Computed values

According to transition-state theory on ωB97M-V//r2SCAN+rVV10, dichlorobis(cyclopentadienyl)hafnium adsorbed on a full inhibitor layer of bis(dimethylamino)dimethylsilane (bound by SiMe2(NMe2)2 + H* → SiC4H12N* + C2H7N; 1.7 per nm²) on amorphous HfO2 with 6.7 OH per nm² (1.19 nm² cell, gas at 10 Pa) (remark: not checked against measurements; one patch of a glass that a learned potential made; with estimated vibrations) has a log10 of the equilibrium fractional coverage of the molecular (non-dissociated) precursor state at 250 °C, ignoring its reactions of -7.1.
According to transition-state theory on r2SCAN+rVV10, bis(cyclopentadienyl)ruthenium adsorbed on a full inhibitor layer of ethanol (bound by EtOH → C2H5O* + ½ H2; 6.7 per nm²) on pristine (100) surface of TiN (1.78 nm² cell, gas at 10 Pa) (remark: not checked against measurements; with estimated vibrations) has a log10 of the equilibrium fractional coverage of the molecular (non-dissociated) precursor state at 250 °C, ignoring its reactions of -8.4.
According to transition-state theory on r2SCAN+rVV10, MoO2Cl2 adsorbed on a full inhibitor layer of benzotriazole (bound by benzotriazole → C6H5N3*; 2.0 per nm²) on bare (110) face of molybdenum (1.54 nm² cell, gas at 10 Pa) (remark: not checked against measurements; with estimated vibrations) has a log10 of the equilibrium fractional coverage of the molecular (non-dissociated) precursor state at 400 °C, ignoring its reactions of 0.0.
According to transition-state theory on optB88-vdW//r2SCAN+rVV10, MoO2Cl2 adsorbed on a full inhibitor layer of butyltrihydroxysilane (bound by Si(nBu)(OH)3 + H* → SiC4H11O2* + H2O; 2.8 per nm²), less one molecule per cell, on OH-terminated amorphous SiO2 (4.1 OH nm⁻²) (1.45 nm² cell, gas at 10 Pa) (remark: not checked against measurements; one patch of a glass that a learned potential made; the slab has a lower form; with estimated vibrations) has a log10 of the equilibrium fractional coverage of the molecular (non-dissociated) precursor state at 400 °C, ignoring its reactions of -6.4.
According to transition-state theory on rev-vdW-DF2//r2SCAN+rVV10, butylphosphonic acid adsorbed on bare (0001) face of ruthenium (1.01 nm² cell, gas at 10 Pa) (remark: this method missed its lab check on desorption) has a log10 of the equilibrium fractional coverage of the molecular (non-dissociated) precursor state at 250 °C, ignoring its reactions of -0.9.
According to transition-state theory on r2SCAN+rVV10, MoCl5 adsorbed on a full inhibitor layer of acetylacetone (enol) (bound by Hacac + NH2* → C5H7O2* + NH3; 3.4 per nm²) on amorphous Si3N4, surface groups: 4.3 NH2/nm² + 4.3 NH/nm² (1.16 nm² cell, gas at 10 Pa) (remark: not checked against measurements; one patch of a glass that a learned potential made; the slab has a lower form; with estimated vibrations) has a log10 of the equilibrium fractional coverage of the molecular (non-dissociated) precursor state at 400 °C, ignoring its reactions of -4.1.
According to transition-state theory on optB88-vdW//r2SCAN+rVV10, (cyclopentadienyl)tris(dimethylamido)hafnium adsorbed on a full inhibitor layer of benzaldehyde (bound by benzaldehyde → C7H5O* + ½ H2; 2.0 per nm²) on bare (110) face of tungsten (1.48 nm² cell, gas at 10 Pa) (remark: not checked against measurements; with estimated vibrations) has a log10 of the equilibrium fractional coverage of the molecular (non-dissociated) precursor state at 250 °C, ignoring its reactions of -6.3.
At the transition-state theory on rev-vdW-DF2//r2SCAN+rVV10 level, bis(ethylcyclopentadienyl)ruthenium adsorbed on a full inhibitor layer of (dimethylamino)trimethylsilane (bound by SiMe3(NMe2) + H* → SiC3H9* + C2H7N; 2.7 per nm²) on OH-terminated amorphous Al2O3 (7.2 OH nm⁻²) (1.11 nm² cell, gas at 10 Pa) (remark: not checked against measurements; one patch of a glass that a learned potential made; the slab has a lower form; with estimated vibrations) shows a log10 of the equilibrium fractional coverage of the molecular (non-dissociated) precursor state at 250 °C, ignoring its reactions of -8.4.